Calculated properties

- Al₂Ga₂Rh₃ [R3̄m, #166], (0001) facet, 13.5 Å thick film: GGA-PBEsol surface energy 1.31 J/m²
- ordered Cd₀.₅Zn₀.₅O [Pna2₁, #33], (100) facet, 8.8 Å thick film: r2SCAN meta-GGA calculated smallest direct gap 0.841 eV
- AgSr₂ [Pnma, #62], (100) facet, 8.8 Å thick film: DFT-LDA (remark: doubtful: it includes the strain energy of another functional's geometry) surface energy 0.51 J/m²
- AgIrRu₆ [P4/mmm, #123], neutral O in an interstitial position (Oᵢ), 32 atoms per supercell: vdW-DF-cx density of states within about 0.4 eV of the Fermi level 1.108 states/eV per atom
- MnTl₂GeCl₆ [R3̄, #148]: GGA-PBEsol (remark: not the ground state; doubtful) mean electron effective mass 0.91 electron masses
- La2RhPt3Si4 [P-4m2], Ni substituting for Si (site 3 of 3), 12.5% Ni: r2SCAN meta-GGA (remark: doubtful: the average over energy may be far from the value at the Fermi level itself, and can even change the other way) density of states within about 0.4 eV of the Fermi level 0.514 states/eV per atom
- PdBa₄P₂ [I4̄2d, #122], Ir substituting for Pd (IrPd), 1 out of 4: DFT-LDA (remark: doubtful) net spin moment of the cell 0.000 μB, largest spin moment on one atom 0.000 μB
- Cs₂TeCl₄Br₂ [I4/mmm, #139], (100) facet, 11.3 Å thick film: GGA-PBEsol electron affinity 3.97 eV
- Sn₃Pt₂ [R3̄c, #167], (101̄1) facet, 5.6 Å thick film: r2SCAN+SOC density of states within about 0.2 eV of the Fermi level 0.446 states/eV per atom
- Mo₇Ti [P4/mmm, #123], neutral Ti antisite on the Mo site (TiMo) (site 4 of 4), 32 atoms per supercell: r2SCAN+SOC density of states within about 0.4 eV of the Fermi level 0.559 states/eV per atom
- TiMnInS₃ [Cmcm, #63]: DFT-LDA (remark: not the ground state) density of states within about 0.4 eV of the Fermi level 0.526 states/eV per atom, spin polarisation near the Fermi level -34.38 %, largest spin moment on one atom 3.162 μB
- RhLa₂Si₃ [P6/mmm, #191], neutral Si antisite on the Rh site (SiRh), relative to the pure elements, supercell of 24 atoms: GGA-PBEsol formation energy 1.16 eV
- Ir₂Nb [I4₁/amd, #141]: LDA (VWN) density of states within about 0.4 eV of the Fermi level 0.621 states/eV per atom
- Al₂Zn₂Ca [I4/mmm, #139]: HISS calculated band gap 0.00 eV
- CoCeSb₂ [P4/nmm, #129]: GGA-PBEsol density of states within about 0.2 eV of the Fermi level 0.993 states/eV per atom, spin polarisation near the Fermi level -8.06 %, largest spin moment on one atom 1.002 μB
- Al₂CuSe₄ [I4̄2m, #121], S substituting for Se (SSe), 1 out of 20: r2SCAN meta-GGA lattice constant a 5.285 Å, lattice constant c 11.62 Å, mean distance from the doped site to its 3 nearest neighbours 2.271 Å, change in volume per atom -0.715 %
- δ-hafnium nitride, Ga substituting for Hf (GaHf), 1 out of 16: r2SCAN meta-GGA substitution energy 4.46 eV
- filled skutterudite Fe₄YP₁₂: r2SCAN meta-GGA lattice constant a 7.757 Å [lab value: a = 7.79 Å (filled skutterudite)]
- CuCo₃NbTa [R3m, #160], Ti substituting for Ta (TiTa), 1 out of 4: GGA-PBEsol substitution energy -0.26 eV
- Ga₃ZnCa [I4̄m2, #119], (100) facet, 8.3 Å thick film: GGA-PBEsol calculated band gap 0.00 eV
- ordered Hg₀.₂Zn₀.₈S₀.₆Se₀.₄ [Imm2, #44]: DFT-LDA volume 21.1 Å³ per atom
- Y6LuGaO [F-43m]: r2SCAN meta-GGA density of states within about 0.4 eV of the Fermi level 0.843 states/eV per atom, energy of mixing from Y6Ga2O and Y6Lu2O in the Fm-3m structure 27.77 meV/atom
- PtCo₃Fe₂ [P3̄m1, #164], neutral Co vacancy (VCo) (11-fold site), 36 atoms per supercell: GGA-PBEsol density of states within about 0.4 eV of the Fermi level 0.946 states/eV per atom, spin polarisation near the Fermi level -38.31 %, net spin moment of the cell 62.37 μB, largest spin moment on one atom 2.830 μB
- VHf₂C₃ [P3̄m1, #164], B substituting for C (B_C) (next to 3 Hf and 3 V), 1 out of 12: HSEsol density of states within about 0.4 eV of the Fermi level 0.241 states/eV per atom
- ordered Cd₀.₆Zn₀.₄Se₀.₂Te₀.₈ [Imm2, #44], (100) facet, 8.8 Å thick film: HISS calculated smallest direct gap 2.530 eV
- Sn₄NiPd [P4/mmm, #123]: GGA-PBEsol density of states within about 0.2 eV of the Fermi level 0.412 states/eV per atom, shear modulus (Hill average) 25.68 GPa, Young's modulus (Hill average) 70.57 GPa, elastic constant C11 129.1 GPa, elastic constant C12 85.17 GPa, elastic constant C13 70.33 GPa
- CdAg₃KC₆N₆ [P312, #149], neutral H in an interstitial position (Hᵢ), relative to the pure elements, supercell of 34 atoms: mBEEF (remark: doubtful: it includes the strain energy of another functional's geometry) formation energy 1.60 eV
- gamma-molybdenum monocarbide [P6̄m2, #187], Pt substituting for Mo (PtMo), 1 out of 18: GGA-PBEsol substitution energy 2.93 eV
- CrMoW₃N₅ [P3m1, #156], Bi substituting for Mo (BiMo), 1 out of 4: GGA-PBEsol mean distance from the doped site to its 6 nearest neighbours 2.819 Å, change in volume per atom 10.64 %
- ordered Mg₀.₅Zn₀.₅S [Pmc2₁, #26], (010) facet, 13.5 Å thick film: mBEEF calculated smallest direct gap 3.473 eV
- HfSn2S6 [P-31m]: HSE06+D3 lattice constant a 6.321 Å, lattice constant c 6.117 Å, density 4.771 g/cm³, mean distance to the nearest neighbour 2.555 Å, mean spacing of the layers 6.117 Å
- tetragonal germanium dioxide, Se substituting for Ge (SeGe), x_Se = 25%: evGW0@r2SCAN calculated widest gap near the Fermi level 2.885 eV, calculated gap between filled and empty levels 2.885 eV [lab value: undoped GeO2 (rutile, P42/mnm): band gap = 4.68 eV]